Simulation summary

crystal  symmetry  system  theory  remark  result
bixbyite In2O3  Ia-3  Ag on In's site, on the 24d site with 6 O neighbours at a mean 2.19 Å  DD-RSH-CAM  -  zero-phonon line energy E_ZPL for capture of an electron by the defect with charge +1 2.07 eV; relaxation energy E_rel (electron capture, initial charge +1) 0.98 eV; mean phonon energy E_ph for capture of an electron by the +1 charge state 45 meV; lower bound on the electron–phonon coupling strength (Huang–Rhys S) for electron capture at defect charge +1 21.6; classical energy barrier to non-radiative electron capture by the defect in charge state +1 0.31 eV; emission peak energy for radiative electron capture in charge state +1 1.09 eV
sphalerite (zinc sulphide)  -  antimony at the sulfur position  DD-RSH-CAM  this method missed its lab check on levels  zero-phonon line energy E_ZPL for capture of an electron by the defect with charge 0 2.10 eV; relaxation energy E_rel (electron capture, initial charge 0) 0.47 eV; mean phonon energy E_ph for capture of an electron by the 0 charge state 30 meV; lower bound on the electron–phonon coupling strength (Huang–Rhys S) for electron capture at defect charge 0 15.6; classical energy barrier to non-radiative electron capture by the defect in charge state 0 1.45 eV; emission peak energy for radiative electron capture in charge state 0 1.64 eV
Dy₂O₃ (dysprosia)  No. 206  calcium at the dysprosium position, lattice site of multiplicity 8 and Wyckoff letter a, bonded to 6 O, bond lengths averaging 2.28 Å  DD-RSH-CAM  a lower state may be missing; this method missed its lab check on levels  zero-phonon line energy E_ZPL for capture of an electron by the defect with charge 0 5.00 eV; relaxation energy E_rel (electron capture, initial charge 0) 1.36 eV; mean phonon energy E_ph for capture of an electron by the 0 charge state 45 meV; lower bound on the electron–phonon coupling strength (Huang–Rhys S) for electron capture at defect charge 0 29.9; classical energy barrier to non-radiative electron capture by the defect in charge state 0 2.45 eV; emission peak energy for radiative electron capture in charge state 0 3.65 eV
2H-WS2  P63/mmc  Ni on W's site  hybrid DFT (HSE06)  a charge may not be stable; a lower state may be missing; this method missed its lab check on levels  ZPL position for hole capture by a center of charge -2 1.30 eV; relaxation energy for hole capture in charge state -2 0.57 eV; average phonon energy for hole capture in charge state -2 16 meV; lower-bound estimate of the Huang–Rhys parameter S for hole trapping in charge state -2 36.1; classical barrier for nonradiative hole capture in charge state -2 0.24 eV; emission peak energy for radiative hole capture in charge state -2 0.74 eV
CuAu-ordered GaAlAs2  P-4m2  Ti on Al's site, an ordered alloy  r2SCAN with HSE06 band edges  this method missed its lab check on levels  zero-phonon line energy E_ZPL for capture of an electron by the defect with charge +1 1.08 eV; relaxation energy E_rel (electron capture, initial charge +1) 0.11 eV; mean phonon energy E_ph for capture of an electron by the +1 charge state 29 meV; lower bound on the electron–phonon coupling strength (Huang–Rhys S) for electron capture at defect charge +1 3.9; classical energy barrier to non-radiative electron capture by the defect in charge state +1 2.07 eV; luminescence band width at 300 K for capture of an electron by the defect with charge +1 0.19 eV
wurtzite beryllia  No. 186  nickel interstitial  DD-RSH-CAM  a lower state may be missing; this method missed its lab check on levels  ZPL position for hole capture by a center of charge +1 6.17 eV; relaxation energy for hole capture in charge state +1 1.54 eV; average phonon energy for hole capture in charge state +1 108 meV; lower-bound estimate of the Huang–Rhys parameter S for hole trapping in charge state +1 14.2; classical barrier for nonradiative hole capture in charge state +1 3.49 eV; emission peak energy for radiative hole capture in charge state +1 4.63 eV
rutile stannic oxide  -  iron interstitial  DD-RSH-CAM  a lower state may be missing; this method missed its lab check on levels  ZPL position for hole capture by a center of charge +2 2.84 eV; relaxation energy for hole capture in charge state +2 1.18 eV; average phonon energy for hole capture in charge state +2 66 meV; lower-bound estimate of the Huang–Rhys parameter S for hole trapping in charge state +2 17.9; classical barrier for nonradiative hole capture in charge state +2 0.58 eV; emission peak energy for radiative hole capture in charge state +2 1.66 eV
ZrO₂ (zirconium dioxide)  No. 29  lead at the zirconium position  r2SCAN with HSE06 band edges  -  ZPL position for hole capture by a center of charge -2 2.82 eV; relaxation energy for hole capture in charge state -2 0.82 eV; average phonon energy for hole capture in charge state -2 62 meV; lower-bound estimate of the Huang–Rhys parameter S for hole trapping in charge state -2 13.1; classical barrier for nonradiative hole capture in charge state -2 1.22 eV; emission bandwidth at 300 K for hole capture by a center of charge -2 0.58 eV
B4C  Cm  Sn on C's site, on the 2a site with 6 B neighbours at a mean 1.74 Å  r2SCAN with HSE06 band edges  -  ZPL position for hole capture by a center of charge -2 3.33 eV; relaxation energy for hole capture in charge state -2 0.46 eV; average phonon energy for hole capture in charge state -2 78 meV; lower-bound estimate of the Huang–Rhys parameter S for hole trapping in charge state -2 5.8; classical barrier for nonradiative hole capture in charge state -2 4.53 eV; emission bandwidth at 300 K for hole capture by a center of charge -2 0.47 eV
3C-silicon carbide  No. 216  rhenium at the silicon position  DD-RSH-CAM  -  zero-phonon line energy E_ZPL for capture of an electron by the defect with charge +2 2.10 eV; relaxation energy E_rel (electron capture, initial charge +2) 0.35 eV; mean phonon energy E_ph for capture of an electron by the +2 charge state 99 meV; lower bound on the electron–phonon coupling strength (Huang–Rhys S) for electron capture at defect charge +2 3.6; classical energy barrier to non-radiative electron capture by the defect in charge state +2 2.16 eV; emission peak energy for radiative electron capture in charge state +2 1.75 eV
2H-MoSe2  P63/mmc  Na on Mo's site  r2SCAN+rVV10 with HSE06 band edges  -  ZPL position for hole capture by a center of charge -2 0.92 eV; relaxation energy for hole capture in charge state -2 0.03 eV; emission bandwidth at 300 K for hole capture by a center of charge -2 0.09 eV
cubic scandia  -  chlorine interstitial  r2SCAN with HSE06 band edges  a lower state may be missing  zero-phonon line energy E_ZPL for capture of an electron by the defect with charge 0 3.88 eV; relaxation energy E_rel (electron capture, initial charge 0) 1.46 eV; mean phonon energy E_ph for capture of an electron by the 0 charge state 55 meV; lower bound on the electron–phonon coupling strength (Huang–Rhys S) for electron capture at defect charge 0 26.4; classical energy barrier to non-radiative electron capture by the defect in charge state 0 1.00 eV; luminescence band width at 300 K for capture of an electron by the defect with charge 0 0.75 eV
AlAs (aluminum arsenide)  -  rhodium at the aluminum position  hybrid DFT (HSE06)  -  zero-phonon line energy E_ZPL for capture of an electron by the defect with charge +1 1.55 eV; relaxation energy E_rel (electron capture, initial charge +1) 0.29 eV; mean phonon energy E_ph for capture of an electron by the +1 charge state 26 meV; lower bound on the electron–phonon coupling strength (Huang–Rhys S) for electron capture at defect charge +1 11.1; classical energy barrier to non-radiative electron capture by the defect in charge state +1 1.39 eV; emission peak energy for radiative electron capture in charge state +1 1.26 eV
rutile germania  No. 136  sulfur at the oxygen position  r2SCAN with HSE06 band edges  -  zero-phonon line energy E_ZPL for capture of an electron by the defect with charge +1 2.28 eV; relaxation energy E_rel (electron capture, initial charge +1) 0.90 eV; mean phonon energy E_ph for capture of an electron by the +1 charge state 74 meV; lower bound on the electron–phonon coupling strength (Huang–Rhys S) for electron capture at defect charge +1 12.3; classical energy barrier to non-radiative electron capture by the defect in charge state +1 0.52 eV; luminescence band width at 300 K for capture of an electron by the defect with charge +1 0.64 eV
Si₂ON₂ (disilicon dinitride oxide)  No. 36  phosphorus interstitial  r2SCAN with HSE06 band edges  a lower state may be missing  ZPL position for hole capture by a center of charge -1 3.47 eV; relaxation energy for hole capture in charge state -1 1.07 eV; average phonon energy for hole capture in charge state -1 67 meV; lower-bound estimate of the Huang–Rhys parameter S for hole trapping in charge state -1 15.8; classical barrier for nonradiative hole capture in charge state -1 1.36 eV; emission bandwidth at 300 K for hole capture by a center of charge -1 0.68 eV
diamond cubic Si  Fd-3m  F on Si's site  DD-RSH-CAM  -  zero-phonon line energy E_ZPL for capture of an electron by the defect with charge +1 0.60 eV; relaxation energy E_rel (electron capture, initial charge +1) 0.11 eV; mean phonon energy E_ph for capture of an electron by the +1 charge state 39 meV; lower bound on the electron–phonon coupling strength (Huang–Rhys S) for electron capture at defect charge +1 2.8; classical energy barrier to non-radiative electron capture by the defect in charge state +1 0.56 eV; emission peak energy for radiative electron capture in charge state +1 0.49 eV
2H-WSe2  P63/mmc  In on W's site  r2SCAN+rVV10 with HSE06 band edges  this method missed its lab check on levels  zero-phonon line energy E_ZPL for capture of an electron by the defect with charge 0 0.87 eV; relaxation energy E_rel (electron capture, initial charge 0) 0.07 eV; luminescence band width at 300 K for capture of an electron by the defect with charge 0 0.15 eV
ordered Hf₀.₅Zr₀.₅O₂  No. 2  carbon at the oxygen position, at the 2i position of the ordered alloy, a site surrounded by 1 Hf, 2 Zr and 1 O atoms at 2.20 Å on average  hybrid DFT (HSE06)  -  zero-phonon line energy E_ZPL for capture of an electron by the defect with charge +4 2.95 eV; relaxation energy E_rel (electron capture, initial charge +4) 1.15 eV; mean phonon energy E_ph for capture of an electron by the +4 charge state 90 meV; lower bound on the electron–phonon coupling strength (Huang–Rhys S) for electron capture at defect charge +4 12.8; classical energy barrier to non-radiative electron capture by the defect in charge state +4 0.71 eV; emission peak energy for radiative electron capture in charge state +4 1.81 eV
YAG (yttrium aluminum garnet)  -  ruthenium at the yttrium position  DD-RSH-CAM  -  ZPL position for hole capture by a center of charge -1 4.22 eV; relaxation energy for hole capture in charge state -1 1.62 eV; average phonon energy for hole capture in charge state -1 57 meV; lower-bound estimate of the Huang–Rhys parameter S for hole trapping in charge state -1 28.5; classical barrier for nonradiative hole capture in charge state -1 1.05 eV; emission peak energy for radiative hole capture in charge state -1 2.61 eV
WO₃ (tungsten(VI) oxide)  No. 14  copper interstitial  r2SCAN with HSE06 band edges  a lower state may be missing  ZPL position for hole capture by a center of charge +2 1.64 eV; relaxation energy for hole capture in charge state +2 1.23 eV
InAl7N8  Cm  Cr on In's site, an ordered alloy  r2SCAN with HSE06 band edges  this method missed its lab check on levels  ZPL position for hole capture by a center of charge 0 2.90 eV; relaxation energy for hole capture in charge state 0 0.76 eV; average phonon energy for hole capture in charge state 0 82 meV; lower-bound estimate of the Huang–Rhys parameter S for hole trapping in charge state 0 9.3; classical barrier for nonradiative hole capture in charge state 0 1.52 eV; emission bandwidth at 300 K for hole capture by a center of charge 0 0.61 eV
cubic boron arsenide  -  chromium at the boron position  r2SCAN with HSE06 band edges  this method missed its lab check on levels  zero-phonon line energy E_ZPL for capture of an electron by the defect with charge +1 1.19 eV
alpha-silicon nitride  -  cadmium at the silicon position, at the 6c position, 4 × N at ⟨d⟩ = 1.73 Å  DD-RSH-CAM  -  zero-phonon line energy E_ZPL for capture of an electron by the defect with charge -1 5.07 eV; relaxation energy E_rel (electron capture, initial charge -1) 0.88 eV; mean phonon energy E_ph for capture of an electron by the -1 charge state 95 meV; lower bound on the electron–phonon coupling strength (Huang–Rhys S) for electron capture at defect charge -1 9.3; classical energy barrier to non-radiative electron capture by the defect in charge state -1 5.02 eV; emission peak energy for radiative electron capture in charge state -1 4.19 eV
ordered Ga₀.₁₂₅Al₀.₈₇₅N  No. 8  cobalt interstitial, atomically ordered alloy  hybrid DFT (HSE06)  a lower state may be missing; this method missed its lab check on levels  zero-phonon line energy E_ZPL for capture of an electron by the defect with charge +2 3.94 eV; relaxation energy E_rel (electron capture, initial charge +2) 0.78 eV; emission peak energy for radiative electron capture in charge state +2 3.16 eV; luminescence band width at 300 K for capture of an electron by the defect with charge +2 0.61 eV